DFT results

1. SnPbTe$_2$ (space group P4/mmm), (110) surface plane, slab thickness = 9.6 Å: PBEsol surface energy 0.3 J/m²